Calculated properties

cubic gallium aluminum phosphide (Ga3AlP4) in P-43m, no. 215, Ti interstitial defect (Ti_i), atomically ordered alloy by r2SCAN → distance from the Ti atom to its nearest neighbour, P (charge +4) 2.35 Å, distance from the Ti atom to its nearest neighbour, Ga (charge +2) 2.58 Å, distance from the Ti atom to its nearest neighbour, Ga (charge +1) 2.54 Å, distance from the Ti atom to its nearest neighbour, Ga (charge 0) 2.52 Å, distance from the Ti atom to its nearest neighbour, Ga (charge -1) 2.51 Å